First-principles data

| Crystal | Case | Functional | Remark | Result |
|---|---|---|---|---|
| amorphous SiO2 with 4.1 OH per nm² | band of the rock of CH3 bonded to N (mixed with the rock of CH3 bonded to C; the higher in wavenumber of 2 such; 2 modes per cell) at the reacting site after the step O-H* + O-Hf(NEtMe)3* → (O)2Hf(NEtMe)2* + HNEtMe (earlier: Hf(NEtMe)4 binds at O-H and loses NEtMe as HNEtMe), 1.5 nm² cell | PBEsol | not checked against measurements; one small patch, and a learned potential made the glass; the product may have lower forms; rough, from few k-points | IR intensity per cell summed over both in-plane directions 39 km/mol |
| Ru(0001) (clean) | band of the in-plane vibration of H bonded to three Ru (2 modes per cell) at the reacting site before the step F* + H* → HF (earlier: HF dissociates at a bond to H), 1.0 nm² cell | rev-vdW-DF2 | not checked against measurements | integrated IR absorption intensity per cell, polarised along the surface normal 0.0 km/mol |